First-principles data

formula, symmetry, method, average electronic part of the relative permittivity, directionally averaged long-wavelength refractive index
CdZn5S4Se2, "P3m1, No. 156", r2SCAN+D3(BJ), 5.765, 2.401
sodium hexachlorostannate(IV), "P-31m, No. 162", SG4, 3.001, 1.732